## amorphous HfO2 with 6.7 F per nm², reaction Hf* + 4 F* + 2 HCl(g) → Hf vacancy + HfF2Cl2(g) + 2 HF(g) at a top Hf atom (originally bonded to 5 F and 1 O), 1.19 nm² cell
RPBE//r2SCAN+rVV10 results
remark: r2SCAN+rVV10 missed its lab check on which materials etch; one patch of a glass that a learned potential made; the surface is metastable, as it has a lower form
energy of the overall reaction per atom removed: 1.95 eV

## α-quartz SiO2(0001) with a geminal silanol surface concentration of 9.7 × 10¹⁴ cm⁻², C atom (bonded to 3 H and Al; one of 3 alike) of intact adsorbed AlMe3, θ = 0.70 nm⁻²
r2SCAN+rVV10 results
shortest C-H bond distance: 1.09 Å
longest C-H bond distance: 1.10 Å
C-Al bond distance: 1.98 Å
z − z(top heavy atom of the adsorbate-free surface): 1.9 Å

## low-density amorphous InGaZnO4 (5.24 g/cm³), O atom (bonded to 1 In, 1 Ga and 2 Zn at 1.90 to 2.19 Å), pristine, quenched model 5
HSE06 on r2SCAN geometries results
remark: such values missed their lab check; a learned potential made the glass; the sign means little, as η is near 1
NQCC C_Q for ¹⁷O: -3.20 MHz

## reaction H2* → 2 H* on Ru(0001) precovered with 2.9 tmm per nm², 1.02 nm² cell, tmm: trimethylenemethane
harmonic transition-state theory on r2SCAN+rVV10//rev-vdW-DF2 results
remark: the same calculation in rev-vdW-DF2 missed its lab check on clean surfaces' barriers; an adsorbed state may be short-lived
log10 of the forward rate constant in s⁻¹ at 200 °C: 13.0
log10 of the forward rate constant in s⁻¹ at 300 °C: 13.1
log10 of the forward rate constant in s⁻¹ at 400 °C: 13.1

## MoOI_ads on molybdenum (111)
r2SCAN+rVV10//rev-vdW-DF2 results
remark: the same calculation in rev-vdW-DF2 missed its lab check on binding energies
harmonic Gibbs free energy of adsorption at 10 Pa and 200 °C: -5.96 eV
harmonic Gibbs free energy of adsorption at 10 Pa and 300 °C: -5.67 eV
harmonic Gibbs free energy of adsorption at 10 Pa and 400 °C: -5.37 eV